{"compound": "ordered Cd0.5Zn0.5Te", "space_group": "#160", "system": "(11-20) surface plane, 9.0 Å thick film", "method": "r2SCAN+D3(BJ)", "remark": "doubtful: it includes the strain energy of another functional's geometry", "surface energy γ [J/m2]": 0.37}
{"compound": "alpha-quartz SiO2", "system": "(0001) surface plane, 5.5 Å thick film", "method": "DFT (r2SCAN)", "ionization energy [eV]": 8.60, "experiment": "SiO2 (amorphous): ionisation energy = 9.4 eV"}
{"compound": "NbMn", "space_group": "Cmmm", "system": "(010) surface, 13.4 Å film", "method": "DFT (LDA)", "remark": "doubtful", "E_vac − EF [eV]": 4.71}
{"compound": "BaSrLa2Cu2B2O10", "space_group": "P4", "method": "DFT-PBE", "remark": "doubtful: it includes the strain energy of another functional's geometry", "BaLaCuBO5–SrLaCuBO5 mixing energy (P4bm endmembers as reference) [meV/atom]": 1.063}
{"compound": "N6 Nb1 Ta4 V1", "space_group": "#143", "method": "BLYP", "average volume per atom [Å³ per atom]": 11.6}
{"compound": "C7 Ta5 Zr2", "space_group": "#12", "system": "phosphorus at the carbon position (PC) (site 3 of 4), sublattice concentration 1/21", "method": "DFT-PBE", "substitutional energy [eV]": 1.44}
{"compound": "PbSb2O6-type SrSb2O6", "space_group": "P-31m", "system": "(11-20) surface, 5.4 Å film", "method": "DFT-PBE", "nearest-neighbor distance averaged over all atoms [Å]": 1.993, "z_max − z_min of the slab's atomic positions [Å]": 4.500, "closest atom–atom distance [Å]": 1.865}
{"compound": "cubic CoSe2", "system": "(001) surface plane, 8.8 Å thick film", "method": "DFT-PBEsol", "E_vac − EF [eV]": 4.72}